rev-vdW-DF2 run on CdSnO₂ (P4/nmm, #129) finished: crystal density = 6.641 g/cm³, average nearest-neighbour interatomic distance = 2.241 Å, lattice constant a = 4.053 Å, c = 8.010 Å, avg. NN distance at the Cd site (4 neighbors) = 2.223 Å
DFT-PBE run on GaBAsSb (R3m, #160) finished: theoretical bandgap energy = 0.7 eV
DFT-PBEsol run on WTiCN (P3m1, #156), -1% uniaxial strain parallel to [0001] finished: density of states within about 0.2 eV of the Fermi energy = 0.495 states/eV per atom, Fermi-surface average of vF = 2.355 10⁵ m/s, spin polarisation near the Fermi level = -1.61 %, largest local magnetic moment (spin contribution) = 0.322 μ_B, ΔE vs. the undeformed cell = 2.586 meV/atom, uniaxial normal stress (compression negative) = -7.839 GPa
EAM (force field) run on auricupride (Cu₃Au), +3% uniaxial strain parallel to [001] finished: lowest zone-center optical phonon frequency (negative if imaginary) = 114.0 cm^-1
DFT-r2SCAN run on Ni₂Na₃F₇ (I4/mmm, #139) finished: magnetic moment = 0.0 μB per atom
DFT-PBEsol run on CePd2Si2 (I4/mmm), -2.4% biaxial strain in the (001) plane finished: strain along the (001) plane normal = 2.552 %
PBE0@PBE run on ZnPbSe₂, two-dimensional structure (remark: doubtful) finished: EA = 4.4 eV
DFT-PBEsol run on TiMoTe4 (P-6m2) finished: density of states within about 0.2 eV of the Fermi energy = 0.354 states/eV per atom
r2SCAN+rVV10 run on GeScSb₃S₇ (P3m1, #156) finished: theoretical Eg^dir = 0.793 eV
PBE+D3(BJ) run on InBi₃S₃Se₃ (R3m, #160) (remark: without LO-TO splitting) finished: highest-frequency Γ mode without LO–TO splitting = 254 cm^-1
DFT-PBEsol run on NiPtSi₂ (Pmn2₁, #31), ordered, space group Pm, 100% unlike pairs finished: density of states within about 0.4 eV of the Fermi energy = 0.301 states/eV per atom
DFT-HSE06 run on Si₃Ge₂Sn (P3m1, #156) finished: theoretical Eg^dir = 0.277 eV
rev-vdW-DF2 run on SnWTe₄ (P3m1, #156), under 1.5 GPa (remark: doubtful: the result may have an error that comes from the set-up or the analysis) finished: density of states within about 0.2 eV of the Fermi energy = 0.554 states/eV per atom
DFT-r2SCAN run on MnPO₄ (Cmcm, #63), +2% isotropic strain within the (001) plane finished: magnetic moment = 0.7 μB per atom
DFT-PBE run on IrAuGe2 (Pmn21) finished: formation energy from the elements = -0.1 eV atom⁻¹
DFT-PBEsol run on AlIn₄As₅ (Cm, #8), -3% uniaxial strain parallel to [010] finished: lattice constant a = 14.12 Å, lattice parameter b = 4.122 Å, c = 10.46 Å, crystal density = 5.357 g/cm³, average nearest-neighbour interatomic distance = 2.552 Å, minimum first-shell coordination distance d_min of In = 2.607 Å